Simulation summary

Crystal, Symmetry, System, Theory, Result
Sr4Zr3TiO12, P4/mmm, at 2 GPa, TPSS, effective mass of electrons 0.72 mₑ
LiSc2BiO6, R3, R3 order with 100% unlike pairs, MACE-MPA-0 (machine-learned potential), volume 12.6 Å3/atom
silver tin bismuth telluride AgSnBi₂Te₄, P2/m, at p = 4 GPa, GGA-PBEsol, density of electronic states g(E) within roughly 0.2 eV on either side of the Fermi level 0.510 states/eV per atom
indium aluminum sulfide InAl₃S₄, P6₃mc, (0001)-plane biaxial strain: +1%, HSE06+D3, volume 23.5 Å3/atom